{"formula": "bilayer of WSiGeN4 (N-Si-N-W-N-Ge-N from the bottom) on MoSi2N4 midway between AbBcBbA BaAcAaB and AbBcBbA CbBaBbC stacking", "case": "sites lettered from the bottom, anions in capitals, strained to a common lattice", "xc": "rev-vdW-DF2", "remark": "not checked against measurements", "energy of this stacking minus that of AbBcBbA BaAcAaB stacking [meV per unit cell]": 35.23, "vertical distance between the nearest atomic planes of adjacent layers [angstrom]": 3.090, "potential step ΔV (upper minus lower vacuum) [mV]": -547.5}